Simulation summary

| formula | symmetry | functional | mean distance from the Hf site to its 7 nearest neighbours [Å] |
|---|---|---|---|
| W3Hf4MoSi8 | Pm, #6 | DFT-PBEsol | 2.693 |
| HfSnS4 | Pc, #7 | DFT-PBEsol | 2.595 |
| ZrW2HfSi4 | Pm | DFT-PBEsol | 2.652 |
| ZrHfO4 | P21 | DFT (r2SCAN) | 2.140 |
| Hf3VB4 | Pm, #6 | DFT-PBE | 2.521 |